crystal; space group; case; method; remark; result
CoCu₅Al; No. 107; -; r2SCAN; -; calculated band gap E_g 0.00 eV
In3GaP3Sb; Cm; -1.5% uniaxial strain along [010]; r2SCAN; -; "E_strain 1.719 meV/atom; longitudinal stress in uniaxial tension (+) or compression (−) -1.381 GPa"
Cd3SbBr3; Pm-3m; -; HSE12s; -; DOS near E_F (about ±0.2 eV) 0.075 states/eV per atom
TiPdAu; No. 107; -3% uniaxial strain along [110], other dimensions held; SOGGA; -; calculated band gap E_g 0.00 eV
Sr₂Ca₂Sb₂Te; No. 139; -; rSCAN; -; average volume per atom 39.1 Å3/atom
Cd₈S₆TeSe; No. 6; -; HSE06; -; calculated band gap E_g 1.89 eV
LaAgSbF; No. 129; -3% uniaxial strain along [001]; HSE06; -; calculated E_g^dir 0.281 eV
orthorhombic YCrO₃; -; -; HSE06; not the ground state; calculated band gap E_g 4.07 eV
SnSi3O8; C2; -; PBEsol; doubtful; "hole eff. mass (directional harmonic avg.) 4.197 mₑ; Poisson's ratio ν_H in the Hill approximation -0.142"
Pt₄NiCu₅; No. 123; +1% biaxial strain in the (001) plane; PET-OMat-S (machine-learned potential); -; "E_strain 0.834 meV/atom; mean biaxial stress (tension positive) 0.901 GPa"
Hg3SnSeTe3; R3m; -; PBEsol; -; DOS near E_F (about ±0.2 eV) 0.393 states/eV per atom
Cu₂B₂S₃Se; No. 7; +3% uniaxial strain along [100]; sX-LDA; -; calculated band gap E_g 2.60 eV
SrRuCoO₆; No. 149; -; MACE-MPA-0 (machine-learned potential); -; average volume per atom 13.4 Å3/atom
SrAgAs; No. 187; -; revTPSS; -; formation energy from the elements -0.74 eV/atom
Nb₈Fe; No. 69; -; r2SCAN; -; DOS near E_F (about ±0.2 eV) 0.979 states/eV per atom
BaPd₂Zn₅; No. 71; on the lattice of BaPd2Al5; r2SCAN; -; "avg. NN distance r_NN 2.636 Å; Zn-site bond distance averaged over the first neighbor shell 2.831 Å"